Simulation summary

At the ωB97X-D3(BJ) level, gaseous FeCp(SiH3)(CO) (name: carbonyl(cyclopentadienyl)(silyl)iron) shows a Hirshfeld-partitioned spin population of the silyl substituent of -0.04 and a carbonyl ligand Hirshfeld spin population of -0.06.